Simulation summary

Crystal & System & Theory & Remark & Result \\
\hline
amorphous InGaZnO4 & O atom (bonded to 1 In, 1 Ga and 1 Zn; 2.97 Å from the defect) at an O vacancy (charge 0; the missing O was bonded to 1 In, 1 Ga and 2 Zn; nearest metals Ga at 1.7 Å, Zn at 1.8 Å, Zn at 2.3 Å, In at 2.4 Å and Zn at 3.2 Å) & r2SCAN & such values missed their lab check; a learned potential made the glass & ¹⁷O NMR quadrupolar coupling parameter C_Q 5.16 MHz; EFG asymmetry parameter η 0.20 \\
gallium zinc oxide (amorphous, 1 Ga per 5 Zn) & O atom (bonded to 3 Zn; 2.53 Å from the defect) at interstitial H (charge -1; as H on metal; nearest metals Zn at 1.6 Å, Zn at 1.7 Å, Zn at 3.2 Å, Zn at 3.2 Å and Zn at 3.2 Å) & LAK on r2SCAN geometries & such values missed their lab check; a learned potential made the glass; usually not the lowest form at this charge & ¹⁷O NMR quadrupolar coupling parameter C_Q 3.94 MHz \\